extra O atom at an interstitial site near the SiO2/Si3N4 interface, within amorphous SiO2, 3.0 Å off interface 1, attached to 2 Si in charge state q = 0, to 2 Si in charge state q = -2 by DFT-r2SCAN (remark: one site in one model; a metastable level in HSE06; the defect moves or rebonds away from this site; its depth differs with its charge; the same calculation in HSE06 missed its lab check) → (0/-1) charge transition level above the VBM of amorphous Si3N4 0.91 eV
Ru(0001) with no preadsorbed species, band of the bend of CH bonded to two C and Co (the 2nd highest in wavenumber of 6 such; one mode per cell) at the reacting site after the step CoCp(CO)2 → Co(C5H5)(CO)* + CO*, 1.0 nm² supercell by DFT-PBEsol (remark: such values missed their lab check in r2SCAN+rVV10; the product may have lower forms) → vibrational frequency in the harmonic approximation 1219 cm^-1
reaction ScCp2Cl* → ScCpCl* + (Cp)* on Al/Sc-terminated Al3Sc(111) precovered with 6.9 CH3 per nm², 2.03 nm² surface supercell by harmonic transition-state theory on r²SCAN+rVV10//rev-vdW-DF2 (remark: the same calculation in rev-vdW-DF2 missed its lab check on clean surfaces' barriers; the barrier may be far too high, as the path may not begin at the reactant's lowest pose; DFT didn't follow the whole path; may be too fast, as any rise to the separated fragments isn't counted) → log10 k_fwd (s⁻¹) at 200 °C -7.3, log10 k_fwd (s⁻¹) at 300 °C -3.9, log10 k_fwd (s⁻¹) at 400 °C -1.5, log10 of the reactive sticking coefficient at 300 °C, neglecting site blocking by the layer -14.9
Zn0.67Mg0.33O:Al with compensating cation vacancies, layered hexagonal with the layers fixed flat, cation-site fractions 4.17% Al and 2.08% vacant, unstressed, disorder represented by a single Zn29Mg16Al2O48 quasirandom cell by DFT (LDA) (remark: not checked against measurements) → unit-cell edge length a 3.397 Å, c 4.277 Å
gallium zinc oxide (amorphous, 1 Ga per 1 Zn), Ga atom (bonded to 4 O; 2.82 Å from the defect) at an O vacancy holding one H (charge +1; as H on metal; the missing O was bonded to 3 Ga; nearest metals Ga at 1.9 Å, Ga at 2.4 Å, Ga at 2.8 Å, Zn at 2.9 Å and Zn at 3.4 Å) by DFT-r2SCAN (remark: such values missed their lab check; a learned potential made the glass) → ⁷¹Ga quadrupolar coupling constant C_Q -19.9 MHz, asymmetry parameter of the nuclear quadrupole interaction 0.75
Ge–Si oxidation by ClO⁻(aq) in SiGe modeled as the GeH2(OH)-SiH3 cluster, 3 additional explicit water molecules, 1 M etchant, stepwise oxidation by LC-ωPBE-D3(BJ)/SMD//B3LYP-D4 (remark: this method missed its lab check; no saddle was found, so a constrained structure stands in for it) → G(TS1) − G(separated reactants) for Ge–O formation at 25 °C 41.7 kJ/mol
SiO2(101) surface in the α-cristobalite phase with a silanol number of 4.9 OH/nm² (single silanols), etch step (*NH)(*O)2SiF + HCl(g) → (*NH)(*O)SiClF + *OH (HCl breaking the Si-O back bond; NH in place of one of the site's O neighbours), 1.63 nm² supercell by transition-state theory on HSE06-D3(BJ)//r²SCAN+rVV10 with a CCSD(T) cluster correction (remark: r2SCAN+rVV10 missed its lab check on barriers) → log10 of the reaction rate per free site in s⁻¹ from the gas phase at 1 Torr and 25 °C -22.4, log10 of the reaction rate per free site in s⁻¹ from the gas phase at 1 Torr and 250 °C -11.8, log10 of the reaction rate per free site in s⁻¹ from the gas phase at 1 Torr and 600 °C -6.1, log base 10 of the per-second reaction rate constant of the adsorbed species at 25 °C -17.7, log base 10 of the per-second reaction rate constant of the adsorbed species at 250 °C -4.9, log base 10 of the per-second reaction rate constant of the adsorbed species at 600 °C 1.9
(001)-oriented polar orthorhombic ZrO2 (space group Pca2_1) between short-circuited (110)-oriented tungsten electrodes, 8 cation planes thick, bcc W strained to fit the film, abrupt single-domain model, polarization counted from cubic fluorite, with 1/2 H added for each outermost cation at its top interface, polarized toward the top interface by RPBE on r²SCAN+rVV10 geometries (remark: not checked against measurements) → n-type Schottky barrier shift at the top interface with respect to the stoichiometric case -0.18 eV
aluminum nitride, Sc_Al-Y_Al associate, charge -1, spin 1/2, about C1 symmetry, nucleus: Al with 4 N at 1.86 to 1.93 Å, 3.04 Å from the atom with the most spin by DD-PBE0 on HSE06 geometries → ²⁷Al quadrupolar coupling constant -4.03 MHz, site spin magnetisation (Voronoi-cell integration) 0.112 electrons
perovskite SrZrO3 with 1 Y substituting for Zr and 1 H interstitial per 8 formula units, most favorable arrangement found, cell and ions relaxed, space group P1, pseudo-cubic axes with a ≤ b ≤ c, monodomain fixed-strain response at 0 K by r²SCAN+rVV10 with PBEsol's Born charges and ε∞ (remark: this method missed its lab check; the cell is polar, so this may be a frozen ferroelectric's response) → average static dielectric constant 33.6, a-axis static dielectric constant 32.9, static dielectric tensor component εbb 32.4, static relative permittivity along the c axis 35.4
LiNbO3-type lithium tantalate, Sr_Ta by DFT-r2SCAN → number of unpaired electrons (q = -2) 1, number of unpaired electrons (q = -3) 0.0
silicon, C_Si-Sb_Si associate, spin-polarized, total moment 1 μB at charge state 0 and 0 μB at charge state -1 by HISS → ΔQ (0/-1) 1.43 amu^½ Å, maximum ionic displacement between the 0 and -1 charge states 0.24 Å